Simulation summary

1. NaCl-type ErAs(100) grown on 1:2 ordered perovskite Ba3MgNb2O9(01-11): r2SCAN+rVV10 (remark: this method failed a lab check: work of separation) work of separation W_sep 1.57 J/m2